Simulation summary

- 4H-SiC, oxygen–hydrogen complex (O_C–H_i), 4H polytype, charge +1, C1 symmetry, atom: the defect's O, with 3 Si and 1 H as neighbours: r2SCAN (remark: the structure may be metastable in r2SCAN) single-atom (Einstein) wavenumber (stiffest axis, with all other atoms held) 608 cm-1, single-atom (Einstein) wavenumber (middle axis, with all other atoms held) 529 cm-1, single-atom (Einstein) wavenumber (softest axis, with all other atoms held) 370 cm-1
- diamond cubic Si (#227), nitrogen–nickel complex (N_Si–Ni_i), charge +1, Cs symmetry, atom: the defect's N, with 3 Si and 1 Ni as neighbours: r2SCAN (remark: the structure may be metastable in r2SCAN; further local modes may be missing) single-atom (Einstein) wavenumber (stiffest axis, with all other atoms held) 586 cm-1, single-atom (Einstein) wavenumber (middle axis, with all other atoms held) 427 cm-1, single-atom (Einstein) wavenumber (softest axis, with all other atoms held) 392 cm-1
- alpha-quartz SiO2, hydrogen–oxygen complex (H_i–O_i), charge 0, C1 symmetry, atom: the defect's O, with 1 H, 1 Si and 2 O as neighbours: r2SCAN single-atom (Einstein) wavenumber (stiffest axis, with all other atoms held) 928 cm-1, single-atom (Einstein) wavenumber (middle axis, with all other atoms held) 401 cm-1, single-atom (Einstein) wavenumber (softest axis, with all other atoms held) 362 cm-1
- monoclinic HfO2 (#14), silicon–lithium complex (Si_Hf–Li_i), charge -1, C1 symmetry, atom: the defect's Si, with 3 O and 1 Li as neighbours: r2SCAN single-atom (Einstein) wavenumber (stiffest axis, with all other atoms held) 552 cm-1, single-atom (Einstein) wavenumber (middle axis, with all other atoms held) 482 cm-1, single-atom (Einstein) wavenumber (softest axis, with all other atoms held) 412 cm-1